Computed values

r2SCAN+rVV10 predicts that the band of the O-H stretch of hydrogen-bonded OH bonded to Ge (the higher in wavenumber of 2 such; one mode per cell) at the reacting site before the step Ge-O-H* + HfCl4 → Ge-O-HfCl3* + HCl (earlier: GeCl4 binds at O-H and loses Cl as HCl, then H2O replaces the grafted group's Cl with OH, releasing HCl (three times)) on (101) surface of α-cristobalite SiO₂ with 4.9 Q³ silanols/nm² (1.6 nm² cell) (remark: such values missed their lab check in r2SCAN+rVV10) has a wave number (harmonic) of 3511 cm-1 and a harmonic wavenumber after deuteration (H → D) of 2559 cm-1. HSE06 at r2SCAN's lattice gives substitutional Al on the Ga site next to a N interstitial in GaN (charge 0, C1 symmetry, local vibrational mode: the 3rd highest of 6, in a phonon gap) (remark: its lab check passed, but had no case like this) a wave number within the harmonic approximation of 462 cm-1. r2SCAN+rVV10 gives the band of the up-and-down vibration of H bonded to three Ru (the higher in wavenumber of 2 such; 3 modes per cell) at the reacting site after the step SiH2* → SiH* + H* (earlier: SiH4 dissociates at its bond to H, then the fragment gives H to the face) on bare Ru(0001) (1.0 nm² cell) (remark: such values missed their lab check in r2SCAN+rVV10; one H had left the Si atom beforehand, which the equation doesn't show; the product may have lower forms) an intensity-weighted average harmonic wavenumber of 1214 cm-1 and a harmonic wavenumber after deuteration (H → D) of 861 cm-1. r2SCAN+rVV10 predicts that the band of the antisymmetric Si-H stretch of SiH3 bonded to Ge (one mode per cell) at the reacting site after the step Si2H6(g) → SiH3* + SiH3* (at two bonded surface atoms (bare Si and bare Ge)) on otherwise H-covered Si(110) (1.3 nm² cell) (remark: the product may have lower forms) has a wave number (harmonic) of 2209 cm-1, a band position with Morse anharmonic correction of 2132 cm-1 and a harmonic wavenumber after deuteration (H → D) of 1596 cm-1. r2SCAN+rVV10 gives the band of the symmetric N-H stretch of weakly hydrogen-bonded NH2 bonded to Hf and Si (the higher in wavenumber of 2 such; one mode per cell) at the reacting site after the step N-HfCl2(NH2)* + NH3 → N-HfCl(NH2)2* + HCl (earlier: HfCl4 binds at N-H and loses Cl as HCl, then NH3 replaces the grafted group's Cl with NH2, releasing HCl) on β-Si3N4(0001) with 6.0 NH2 and 6.0 NH per nm² (1.5 nm² cell) (remark: such values missed their lab check in r2SCAN+rVV10; the product may have lower forms) a wave number (harmonic) of 3498 cm-1 and a harmonic wavenumber after deuteration (H → D) of 2529 cm-1. r2SCAN+rVV10 gives the band of the rock of CH3 bonded to C (mixed with the C-C stretch of CH3 bonded to C; the 3rd highest in wavenumber of 3 such; 2 modes per cell) at the reacting site before the step O-SiH2(NHtBu)* + H2O → O-SiH2(OH)* + tBuNH2 (earlier: SiH2(NHtBu)2 binds at O-H and loses NHtBu as tBuNH2) on a-InGaZnO₄ (6.9 OH/nm²) (1.2 nm² cell) (remark: such values missed their lab check in r2SCAN+rVV10; one small patch, and a learned potential made the glass) an intensity-weighted average harmonic wavenumber of 939 cm-1 and a harmonic wavenumber after deuteration (H → D) of 754 cm-1. r2SCAN+rVV10 gives the band of the Mo-C stretch of C bonded to Mo and O (mixed with the skeletal bend at C bonded to Mo and O; the lower in wavenumber of 2 such; one mode per cell) at the reacting site after the step Mo(CO)6 → Mo(CO)5* + CO on (-111) facet of monoclinic HfO₂ hydroxylated to 2.3 terminal and 2.3 bridging OH sites per nm² (1.3 nm² cell) (remark: such values missed their lab check in r2SCAN+rVV10; the product may have lower forms) a wave number (harmonic) of 378 cm-1 and a harmonic wavenumber after deuteration (H → D) of 376 cm-1.